Simulation summary

Crystal	Symmetry	Case	Functional	Result
Fe2PtPdGe2	P4mm	-	PET-OMat-S (machine-learned potential)	elastic stiffness coefficient c11 175.0 GPa; elastic stiffness coefficient c12 133.1 GPa; elastic stiffness coefficient c13 110.9 GPa; elastic stiffness coefficient c33 243.0 GPa; elastic stiffness coefficient c44 -9.19 GPa; Γ-point frequency of the computational cell's topmost phonon branch 265.4 cm^-1
Ba2ZrNbO6	Pmma	superlattice, 2/2 stacking	DFT (r2SCAN)	calculated band gap 0.00 eV